| Compound | Space group | System | Method | Remark | ΔEf [eV] |
|---|---|---|---|---|---|
| K2TlCl3 | Immm | neutral Cl vacancy (site 2 of 2), 30-atom cell, from the pure elements | MACE-MPA-0 (machine-learned potential) | - | 3.22 |
| TaIrZn2 | I-4m2, tetragonal | Ta_Ir⁰, relative to the pure elements, supercell of 32 atoms | r²SCAN | - | 3.27 |
| Hf4S5Te3 | Pm, monoclinic | Hf_i⁰, relative to the pure elements, supercell of 24 atoms | r2SCAN+rVV10 | doubtful: it includes the strain energy of another functional's geometry | -0.56 |
| BaCrP2O7 | P-1, triclinic | Va_O⁰ (site 3 of 7), relative to the pure elements, supercell of 44 atoms | HSE | - | 4.23 |
| In2Se5 | I4/m, tetragonal | Va_In⁰, 28-atom cell, In-rich growth conditions | AM05 | doubtful: it includes the strain energy of another functional's geometry | 3.74 |
| AgCu2Zn3 | P4/mmm, tetragonal | Va_Cu⁰, relative to the pure elements, supercell of 24 atoms | SevenNet-0 (machine-learned potential) | - | 0.42 |
| Ag2RhCl6 | R-3, rhombohedral | Va_Cl⁰, relative to the pure elements, supercell of 36 atoms | HSE06+D3(BJ) | doubtful: it includes the strain energy of another functional's geometry | 0.69 |
| GaBPSb | Cm | neutral Sb vacancy (site 2 of 3), 24-atom cell, from the pure elements | r2SCAN+SOC | doubtful: it includes the strain energy of another functional's geometry | 1.76 |
| Li3IrO4 | P-1, triclinic | Va_O⁰ (next to 1 Ir and 5 Li), relative to the pure elements, supercell of 32 atoms | HSE | doubtful: it includes the strain energy of another functional's geometry | 3.15 |
| CaPtAs | P-6m2, hexagonal | Pt_As⁰, relative to the pure elements, supercell of 24 atoms | PET-OMAD-S (machine-learned potential) | - | 1.38 |
| CuSnBi | F-43m, cubic | Va_Cu⁰, relative to the pure elements, supercell of 24 atoms | r2SCAN+rVV10 | doubtful | -0.28 |
| GeSi13 | R3, rhombohedral | Cu_i⁰, 28-atom cell, Si-rich growth conditions | PET-OMAD-S (machine-learned potential) | - | 1.53 |
| Mg4Ni5Sn6 | Cm, monoclinic | Va_Mg⁰ (site 4 of 4), relative to the pure elements, supercell of 45 atoms | PET-MAD-S 1.6 (machine-learned potential) | - | 1.97 |
| TiV7 | R-3m, rhombohedral | Va_V⁰ (next to 1 Ti and 7 V), 32-atom cell, Ti-rich growth conditions | r²SCAN | - | 1.96 |
| LaAg9Zn3 | P-1, triclinic | Va_Zn⁰ (next to 10 Ag), relative to the pure elements, supercell of 26 atoms | MACE-MPA-0 (machine-learned potential) | - | 0.90 |
| Ca2HfTaN4 | P2/m | neutral Ca vacancy (site 2 of 2), 32-atom cell, from the pure elements | HSE | doubtful: it includes the strain energy of another functional's geometry | 1.94 |
| In4Ga2PAs5 | Pmm2, orthorhombic | Va_In⁰ (site 1 of 4), relative to the pure elements, supercell of 24 atoms | DFT-LDA | doubtful: it includes the strain energy of another functional's geometry | 3.58 |
| Ga7As6Sb | I-4m2, tetragonal | Va_Ga⁰ (site 4 of 4), relative to the pure elements, supercell of 28 atoms | HSE | doubtful: it includes the strain energy of another functional's geometry | 4.23 |
| TaNbPd | P4/nmm, tetragonal | Va_Nb⁰, relative to the pure elements, supercell of 24 atoms | GGA-PBEsol | - | 3.38 |
| Ca2Au3InAl4 | P-4m2, tetragonal | In_Ca⁰, relative to the pure elements, supercell of 30 atoms | HSE | doubtful: it includes the strain energy of another functional's geometry | 2.37 |
| Al8PAs5Sb2 | Pm | neutral As-on-Al antisite (site 2 of 8), 48-atom cell, from the pure elements | PET-OMat-S (machine-learned potential) | - | 2.02 |
| CaMnNiP2 | I-4m2, tetragonal | Va_Ca⁰, relative to the pure elements, supercell of 25 atoms | r²SCAN | doubtful: it relaxed to a cell whose proportions differ from the given one's by over 8% | 2.90 |
| Pd2AuSn4 | R-3m, rhombohedral | Sn_Au⁰, relative to the pure elements, supercell of 28 atoms | PET-MAD-S 1.6 (machine-learned potential) | - | 0.58 |
| Zr3NO | R-3, rhombohedral | Zr_i⁰, relative to the pure elements, supercell of 30 atoms | DFT-LDA | doubtful: it includes the strain energy of another functional's geometry | 3.69 |